First-principles data

Crystal, Space group, Case, Functional, Remark, Result
RbSb2Se4, P-1, "(110) surface, 10.6 Å film", r2SCAN+D3(BJ)-ATM, -, ionization potential 4.77 eV
NiAgCu2, P4/mmm, "neutral Cu vacancy, 32-atom cell, from the pure elements", MS0, doubtful: it includes the strain energy of another functional's geometry, formation energy 1.26 eV
CsB3H3, Fm-3m, -, TM, -, theoretical maximum gap around the Fermi energy 4.149 eV; theoretical energy gap between occupied and unoccupied states 4.149 eV
In4GaN5, Imm2, "neutral In interstitial, 30-site supercell", DFT (r2SCAN), -, largest atomic shift in the host crystal 2.271 Å